Computed values

| Formula | Space group | Method | Result |
|---|---|---|---|
| PdSb2O6 | No. 136 | DFT (r2SCAN) | shortest Sb–O bond length 1.99 angstrom; shortest Pd–O bond length 2.14 angstrom |
| orthorhombic perovskite NaMnF3 | - | r²SCAN+U | shortest Mn–F bond length 2.11 angstrom; shortest Na–F bond length 2.27 angstrom |
| GeO2 | No. 40 | DFT (r2SCAN) | shortest Ge–O bond length 1.74 angstrom |
| Al2CS | No. 122 | DFT (r2SCAN) | shortest Al–C bond length 1.95 angstrom; shortest Al–S bond length 2.38 angstrom |